Computed values

At the r²SCAN level, Rh2MgCaN2 (No. 69) shows a DOS near EF (about ±0.4 eV) of 0.390 states/eV per atom.